Computed values

amorphous InGaZnO4 of low density (5.53 g/cm³), O atom (bonded to 1 In and 2 Ga; 3.86 Å from the defect) at interstitial H (charge +1; as a hydroxyl; nearest metals Ga at 2.3 Å, Ga at 2.3 Å, Zn at 2.5 Å, In at 2.9 Å and In at 3.0 Å) / LAK on r2SCAN geometries (remark: such values missed their lab check; a learned potential made the glass; includes a lasting rearrangement of the glass) / electric quadrupole coupling constant C_Q of the O-17 nucleus 4.58 MHz